Calculated properties

AlEt3 adsorbed on amorphous SiO2 with 4.1 OH per nm² (intact molecule, surface coverage 0.69 nm^-2) was studied in rev-vdW-DF2//r²SCAN+rVV10 (remark: the same calculation in r2SCAN+rVV10 missed its lab check; one small patch, and a learned potential made the glass; counts from the monomer, though the vapour can be largely dimers; the surface is metastable, as it has a lower form; at best metastable, as a reacted form is lower in r2SCAN+rVV10), where its energy of adsorption, negative when adsorption is favorable equals -1.00 eV.